DFT results

Task: estimate the PBEsol ΔSCF on HSE06+D3(BJ) geometries result for an N atom (bonded to 3 B at 1.44 Å; 5.1 Å into the h-BN from the interface) in a stack of h-BN on monolayer WSe2 (remark: atoms' shifts narrowly missed their lab check; one small model of the interface).
Answer: core-level N 1s binding-energy shift (relative to the mean line inside the h-BN) 0.00 eV, initial-state part of the N 1s shift (relative to the mean line inside the h-BN) 0.00 eV and final-state (screening) part of the N 1s shift (relative to the mean line inside the h-BN) 0.00 eV

Q: What does DFT-PBEsol give for ZrO2:Ti (Pca2₁, Ti on 6.25% of cation sites) (clamped to the polar phase's (001) plane at -1% biaxial strain, in its own lowest orientation, one quasi-random Zr30Ti2O64 cell) (remark: not checked against measurements)?
A: The shortest lattice parameter of the pseudocubic cell is 4.980 angstrom, the intermediate pseudocubic lattice constant is 5.087 angstrom and the length of the longest pseudocubic cell edge is 5.196 angstrom.

Q: What does DD-PBE0 on r2SCAN geometries give for the Mo interstitial defect in hydrogenated amorphous silicon nitride with excess Si (SiN:H, 13 at.% H) (charge +1, Fermi level at mid-gap, mean over cells' lowest sites) (remark: not checked against measurements; the glass is a bond-switching model)?
A: The insertion energy relative to an isolated Mo atom is -2.92 eV.

Q: What does r2SCAN+rVV10//rev-vdW-DF2 give for the dissociation of CH2CH* into C2H2* and H* on Si-terminated hexagonal MoSi2(10-11) (remark: not checked against measurements)?
A: The Δ_rE for separately adsorbed species is -0.26 eV.

Task: estimate the optB88-vdW//r2SCAN+rVV10 result for the reaction Ru(EtCp)(dmpd) → C14H19Ru* + H* (by C-H scission; Ru(EtCp)(dmpd) = (2,4-dimethylpentadienyl)(ethylcyclopentadienyl)ruthenium) on OH-covered Cu2O(100) (5.6 bridging OH per nm²), a model for native Cu oxide (1.43 nm² cell) (remark: r2SCAN+rVV10 missed its lab check on barriers; crowded by its periodic images).
Answer: reaction barrier from the adsorbed state 1.60 eV

Q: What does optB88-vdW//rev-vdW-DF2 give for Hhfac adsorbed on Ir(111) (Hhfac: hexafluoroacetylacetone (enol)) (remark: the same calculation in rev-vdW-DF2 missed its lab check on binding energies)?
A: The harmonic Gibbs free energy of adsorption at 10 Pa and 200 °C is -0.20 eV, the harmonic Gibbs free energy of adsorption at 10 Pa and 300 °C is 0.12 eV and the harmonic Gibbs free energy of adsorption at 10 Pa and 400 °C is 0.44 eV.

Q: What does DFT-r2SCAN give for H interstitial in 1:3:6 (In:Ga:Zn) amorphous In-Ga-Zn oxide (154-atom sample no. 4) (remark: a learned potential made the glass; the activation energy is too high, to judge by measurements)?
A: The long-range E_m from the lowest-energy site in the +1 charge state is 1.06 eV.

Task: estimate the HSE06 on r2SCAN geometries result for a Zn atom (bonded to 4 O; 3.92 Å from the defect) at interstitial H (charge -1; as H on metal; nearest metals In at 1.8 Å, In at 2.0 Å, Zn at 3.0 Å, Zn at 3.0 Å and Zn at 3.2 Å) in amorphous mixed oxide of indium, gallium and zinc in the atomic proportions 1:1:4 (remark: such values missed their lab check; a learned potential made the glass; usually not the lowest form at this charge; includes a lasting rearrangement of the glass).
Answer: QCC C_Q for Zn-67 25.6 MHz

Task: estimate the transition-state theory on optB88-vdW//r2SCAN+rVV10 (no better than guessing on published processes) result for the initial uptake of MoCl5 after the inhibitor hexafluoroacetylacetone (enol) (100 Pa; a layer with a one-molecule gap in each cell wherever it stays) on uncovered TiN(100) compared with amorphous SiO2 having an OH density of 4.1 nm⁻² (precursor at 10 Pa) (remark: r2SCAN+rVV10 missed its lab check on sticking probabilities; first steps on ideal surfaces, not a film's selectivity; one patch of a glass that a learned potential made; the slab has a lower form; this approach missed its lab check on selectivity; uptake on SiO2 may be too low; uptake on TiN(100) may be too high).
Answer: log₁₀(r(TiN(100))/r(SiO2)), T = 250 °C 0.0, log₁₀(r(TiN(100))/r(SiO2)), T = 400 °C 0.4 and log₁₀(r(TiN(100))/r(SiO2)), T = 550 °C 1.0

Task: estimate the r2SCAN+rVV10//rev-vdW-DF2 result for CH3CHCHC(CH3)O* → CH3CCHC(CH3)O* + H* on the Si-terminated CoSi2(111) surface (remark: the same calculation in rev-vdW-DF2 missed its lab check).
Answer: transition-state energy relative to the adsorbed reactant 0.62 eV and saddle-point energy with respect to the gaseous reactant -1.45 eV

Q: What does harmonic transition-state theory on rev-vdW-DF2 give for the reaction RuH(PF2)(PF3)* → RuH(PF2)* + PF3* on Ru(0001) (remark: this method missed its lab check on barriers; an earlier saddle may be higher)?
A: The decadic logarithm of the forward rate coefficient in s⁻¹ at 200 °C is 8.7, the decadic logarithm of the forward rate coefficient in s⁻¹ at 300 °C is 9.4, the decadic logarithm of the forward rate coefficient in s⁻¹ at 400 °C is 9.9 and the common logarithm of the rate constant of the back reaction in s⁻¹ per site, at 300 °C and unit coverages is 7.5.

Task: estimate the DFT-r2SCAN result for a Ga atom (with a share of the trapped electrons; neighbours O at 1.88, 1.94, 2.04 and 2.07 Å; nearest metal Ga at 2.60 Å; 1.63 Å from the defect) at an O vacancy (charge 0; the missing O was bonded to 3 Ga; nearest metals Ga at 1.4 Å, Ga at 1.6 Å, Ga at 2.1 Å, Ga at 3.0 Å and Ga at 3.4 Å) in amorphous Ga2O3 (remark: such values missed their lab check; a learned potential made the glass).
Answer: nuclear quadrupole coupling constant C_Q of ⁷¹Ga -21.1 MHz and quadrupolar asymmetry 0.15

Task: estimate the PBEsol ΔSCF on r2SCAN+rVV10 geometries result for a C atom (in C9H24HfN3; bonded to 3 H and C; one of 3 alike) of the adsorbed product of the step N-H* + Hf(NEtMe)4 → N-Hf(NEtMe)3* + HNEtMe on AlN(10-10), with one NH2 on each top Al and one H on each top N (coverage 1.08 per nm²) (remark: its lab check passed, but had no case like this; the product may have lower forms).
Answer: C 1s BE (vs. E_vac of the adsorbate-free surface, one-point calibration to experiment) 288.55 eV

Q: What does ωB97M-V//ωB97X-D3(BJ) give for the AlH(CH2)(CH3) + CH4 abstraction channel of the gas-phase AlH(CH3)2 + CH3 reaction?
A: The Eckart tunneling correction factor for the highest transition state at 100 °C is 8.1, the Eckart tunneling correction factor for the highest transition state at 200 °C is 3.3, the Eckart tunneling correction factor for the highest transition state at 300 °C is 2.2 and the Eckart tunneling correction factor for the highest transition state at 400 °C is 1.8.

Q: What does optB88-vdW//rev-vdW-DF2 give for an adsorption layer of NH2 on the (10-11) facet of epsilon-phase TaN with nitrogen termination (1.12 nm² cell) (remark: not checked against measurements; at best metastable in rev-vdW-DF2; a forced packing, past saturation)?
A: The E_f per adsorbate at 14.3 nm⁻² (average, referenced to NH3(g) and H2(g)) is -0.33 eV.

Q: What does r2SCAN+rVV10 give for wurtzite Al0.75Sc0.25N with Y on 4.17% of the cation sites (stress-free, one quasi-random Al34Sc12Y2N48 cell)?
A: The mass density is 3.474 g/cm^3, the effective polar phonon frequency perpendicular to c is 609 cm⁻¹ and the effective polar phonon frequency (∥ c) is 499 cm⁻¹.